Simulation summary

Q: What does DFT (PBEsol) give for IrCoNi6Si8 [Pm]?
A: The average Co-site bond length (10 nearest neighbors) is 2.453 angstrom.

Task: estimate the DFT (PBEsol) result for CoPt2NiSi4 [Pm, No. 6].
Answer: average Co-site bond length (10 nearest neighbors) 2.536 angstrom

Q: What does DFT (PBEsol) give for Pt2Co2GeSi3 [Pm, No. 6]?
A: The average Co-site bond length (10 nearest neighbors) is 2.575 angstrom.

Task: estimate the DFT (PBE) result for CoPtGeSi [Pm, No. 6].
Answer: average Co-site bond length (10 nearest neighbors) 2.630 angstrom

Q: What does DFT (PBEsol) give for PdCoGeSi [Pm, No. 6]?
A: The average Co-site bond length (10 nearest neighbors) is 2.537 angstrom.

Q: What does DFT (PBE) give for PtCo3SiGe3 [Pm, No. 6]?
A: The average Co-site bond length (10 nearest neighbors) is 2.588 angstrom.